DFT results

Task: estimate the PBE result for LaLuSc2O6 in P-3m1, #164 (+0.5% biaxial strain in the (0001) plane).
Answer: conduction-band effective mass 0.98 m_e

Q: What does BLYP give for BaSrTi2O6 in Fm-3m (-3% uniaxial strain along [111])?
A: The conduction-band effective mass is 0.56 m_e.

Task: estimate the PBEsol result for a free-standing 2D crystal of ZrSSe (+1% biaxial strain in its plane).
Answer: conduction-band effective mass 0.43 m_e

Q: What does PBE give for Li2TaNbO6 in R3, #146 (remark: doubtful)?
A: The conduction-band effective mass is 1.43 m_e.

Q: What does GFN1-xTB (tight binding) give for GeSi5N8 in Pm, #6 (-2% biaxial strain in the (010) plane)?
A: The conduction-band effective mass is 0.82 m_e.

Q: What does AM05 give for Pb2TiSnO6 in Fm-3m, #225?
A: The conduction-band effective mass is 0.30 m_e.

Q: What does PBE give for In2Ga2AlN5 in C2221, #20?
A: The conduction-band effective mass is 0.10 m_e.

Task: estimate the PBEsol result for In3Ga2P4As in R3m, #160 (at 8 GPa).
Answer: conduction-band effective mass 0.11 m_e

Task: estimate the PBE result for Ca6PBiCl6 in P4/mmm, #123.
Answer: conduction-band effective mass 0.47 m_e

Task: estimate the SCAN result for cubic perovskite SrZrO3.
Answer: conduction-band effective mass 0.51 m_e

Task: estimate the PBEsol result for InGa2Al3N6 in Cm (+3% uniaxial strain along [100], other dimensions held).
Answer: conduction-band effective mass 0.22 m_e

Q: What does PBE give for CsLaNb2O7 in P4/mmm, #123 (+2% uniaxial strain along [100], other dimensions held)?
A: The conduction-band effective mass is 0.52 m_e.

Task: estimate the r2SCAN result for Zn4S3Se in P3m1, #156.
Answer: conduction-band effective mass 0.18 m_e

Q: What does r2SCAN+D3(BJ) give for InGa7Se8 in P3m1, #156 (+3.6% shear strain between [1-100] and [0001])?
A: The conduction-band effective mass is 0.14 m_e.

Q: What does WC give for K2HF in P4/mmm, #123 (remark: doubtful)?
A: The conduction-band effective mass is 0.75 m_e.

Task: estimate the PBE result for InScAlN3 in P3m1, #156 (on the lattice of InGaAlN3).
Answer: conduction-band effective mass 0.30 m_e

Task: estimate the AM05 result for W3MoO12 in P4.
Answer: conduction-band effective mass 0.22 m_e

Task: estimate the r2SCAN result for In2GaAlAs2P2 in Pmm2.
Answer: conduction-band effective mass 0.12 m_e

Task: estimate the rSCAN result for LaYAl2O6 in Fm-3m.
Answer: conduction-band effective mass 0.51 m_e

Task: estimate the r2SCAN result for Al3V3N8 in Pm (remark: doubtful).
Answer: conduction-band effective mass 3.62 m_e

Q: What does r2SCAN+rVV10 give for SnZnO2 in P21/m, #11?
A: The conduction-band effective mass is 0.38 m_e.

Task: estimate the PBE result for Ga2Al3P3As2 in Cm (-3% biaxial strain in the (100) plane).
Answer: conduction-band effective mass 0.35 m_e

Task: estimate the PBEsol result for LiBiO3 in R-3, #148.
Answer: conduction-band effective mass 0.35 m_e

Task: estimate the r2SCAN result for AlPO4 in I-4, #82.
Answer: conduction-band effective mass 0.56 m_e

Task: estimate the PBE result for LiHTaNbO6 in R3, #146 (remark: doubtful).
Answer: conduction-band effective mass 1.99 m_e

Q: What does PBEsol give for Li2ZrTeO6 in R3, #146?
A: The conduction-band effective mass is 0.80 m_e.

Task: estimate the vdW-DF result for In2AlPAs2 in Cm.
Answer: conduction-band effective mass 0.08 m_e

Q: What does PBEsol give for a sheet of CdCl2?
A: The conduction-band effective mass is 0.45 m_e.

Task: estimate the WC result for ScCu2InO4 in P-3m1, #164.
Answer: conduction-band effective mass 0.47 m_e

Q: What does PBE give for Li4ScNbN4 in P2/m, #10 (-3% uniaxial strain along [100], other dimensions held)?
A: The conduction-band effective mass is 0.60 m_e.

Task: estimate the PBE result for MgZn4O5 in R3m, #160.
Answer: conduction-band effective mass 0.17 m_e

Task: estimate the PBE result for LaYNb2O8 in C2, #5 (remark: doubtful).
Answer: conduction-band effective mass 1.47 m_e